Calculated properties

| Formula | Space group | System | Functional | Remark | Result |
|---|---|---|---|---|---|
| 3R-NbSe2 | R3m | -0.5% uniaxial strain along [11-20] | optB88-vdW | - | density of electronic states g(E) within roughly 0.2 eV on either side of the Fermi level 0.982 states/eV per atom; average Fermi velocity 2.200 10⁵ m/s; E_strain 0.190 meV atom⁻¹; stress along the uniaxial loading direction (positive for tension) -0.609 GPa |
| Zn3MgNa2KRbP4 | Cm | - | HSE | doubtful: it includes the strain energy of another functional's geometry | ΔH_mix relative to K2Na2MgZn3P4 (Fmm2) and Rb2Na2MgZn3P4 (Fmm2) 2.635 meV atom⁻¹ |
| PdIn2 | I4/mcm | - | SevenNet-0 (machine-learned potential) | - | volume per atom 22 Å3/atom |
| lanthanum yttriate (LaYO3) | C2/m | - | r2SCAN+rVV10 | - | volume per atom 15 Å3/atom |
| Ag2Pt | I4/mmm | - | r²SCAN | - | theoretical electronic band gap 0.0 eV |
| AuCuGaAl | Cmme | on the lattice of IrCuGaAl | HSE12s+SOC | - | density of electronic states g(E) within roughly 0.2 eV on either side of the Fermi level 0.287 states/eV per atom |
| TiO | P-62m | - | PET-OMat-S (machine-learned potential) | - | lowest q = 0 optical phonon frequency ν_opt (minus sign if imaginary) 276.9 cm^-1 |
| Al2Ga2SiO8 | C2/m | - | r2SCAN+D3(BJ)-ATM | - | hole effective mass (harmonic mean over directions) 3.509 mₑ |
| VIn2F4 | I4/mmm | - | GGA-PBEsol | - | density of electronic states g(E) within roughly 0.2 eV on either side of the Fermi level 0.614 states/eV per atom; spin polarisation in the vicinity of the Fermi level 57.99 %; stiffness matrix element C11 124.2 GPa; stiffness matrix element C12 19.27 GPa; stiffness matrix element C13 38.90 GPa; stiffness matrix element C33 45.78 GPa |
| Co2PdPt5 | I4/mmm | +2.4% uniaxial strain along [001], other dimensions held | GGA-PBEsol | without LO-TO splitting | highest Γ-point phonon frequency 229 cm^-1 |
| GaInAsSb | P3m1 | -0.75% biaxial strain in the (11-20) plane | PET-MAD-S 1.6 (machine-learned potential) | - | lowest q = 0 optical phonon frequency ν_opt (minus sign if imaginary) 25.84 cm^-1 |
| Sc3LaS4 | Pm-3m | -0.75% (001) biaxial strain | GGA-PBEsol | - | lowest q = 0 optical phonon frequency ν_opt (minus sign if imaginary) 90.66 cm^-1 |
| AuCu3I4 | P-43m | - | GGA-PBEsol | - | heat of formation -0.2 eV atom⁻¹ |
| MoSSe | Cm | +2.25% (100) biaxial strain | GFN1-xTB (tight binding) | doubtful: it relaxed to a cell whose proportions differ from the given one's by over 8% | E_strain 9.891 meV atom⁻¹; average in-plane stress (tensile positive) 3.606 GPa |
| PtRh3Ir2Ti2 | Fmmm | - | WC | - | density of electronic states g(E) within roughly 0.4 eV on either side of the Fermi level 0.706 states/eV per atom |
| CdLiRbTe2 | I-4m2 | - | GGA-PBEsol | - | bulk modulus B_0 21 GPa |
| OsThH6 | R-3m | +3% (10-10) biaxial strain | HSE | - | theoretical electronic band gap 3.1 eV |
| InCsBr3 | Imm2 | - | r²SCAN | - | volume per atom 45 Å3/atom |
| SnNi2Ti | Fm-3m | - | PET-OMat-S (machine-learned potential) | - | lowest q = 0 optical phonon frequency ν_opt (minus sign if imaginary) 112.1 cm^-1 |
| ordered Hf0.5Zr0.5Mn2 | F-43m | - | LDA | - | theoretical electronic band gap 0.0 eV |
| PbSnMgTe3 | Imm2 | - | r2SCAN+SOC | doubtful: the gap is so narrow that the bands may be crossed or inverted | theoretical electronic band gap 0.1 eV |
| Al4ScLuS8 | C2/m | - | HSE | - | volume per atom 20 Å3/atom |
| Al5N4As | I-4m2 | - | HSE | - | heat of formation -1.1 eV atom⁻¹ |
| Nb3Ta2Ti | P4/mmm | -3% [110] uniaxial strain | CHGNet 0.3.0 (machine-learned potential) | - | E_strain 2.164 meV atom⁻¹; stress along the uniaxial loading direction (positive for tension) -1.462 GPa |
| GaInPAs | Pmm2 | -3.6% [001] uniaxial strain, lateral dimensions fixed | r²SCAN | - | E_strain 11.17 meV atom⁻¹; stress along the uniaxial loading direction (positive for tension) -4.051 GPa |
| HOF | P212121 | at 3 GPa | HLE17 | - | theoretical minimum direct band gap 4.638 eV |
| GaP2 | Pa-3 | lattice parameters set to SiP2 values | LDA | doubtful | density of electronic states g(E) within roughly 0.4 eV on either side of the Fermi level 0.419 states/eV per atom |
| ordered Mg0.25Cd0.75S | R3m | -3% (10-10) biaxial strain | optB88-vdW | - | theoretical electronic band gap 1.3 eV |
| AlGaSrSe4 | P4/nbm | - | Hartree-Fock | - | volume per atom 30 Å3/atom |
| GaIn2Cd3As3S3 | Cm | - | AM05 | doubtful: the gap is so narrow that the bands may be inverted | hole effective mass (harmonic mean over directions) 0.062 mₑ |
| PbPtSeTe | Pmn21 | - | r2SCAN+rVV10 | - | calculated density 9.959 g cm⁻³; average nearest-neighbor distance 2.600 Å; a 4.172 Å; b-axis length 9.350 Å; length of lattice vector c 5.205 Å; mean Pt-site bond distance (CN = 3) 2.533 Å |
| NiScAs | F-43m | - | PBEsol+DMFT | - | highest long-lived on-site d-electron moment in the paramagnetic (PM) phase 0.000 μB; largest unscreened (instantaneous) d-shell local moment 0.967 μB |